Calculations on the etch step (*Ge)(*GeH)GeF2 + H2O(g) → (*GeH)GeF2(OH) + *GeH (H2O breaking the Ge-Ge back bond; once the site has reacted with 1 HF) on Ge(110), with one H on each top Ge atom (1.36 nm² cell) with r²SCAN+rVV10 yield an interatomic distance between the newly bonded Ge and O atoms in the product of 1.77 Å and an interatomic distance between the newly bonded Ge and H atoms in the product of 1.53 Å.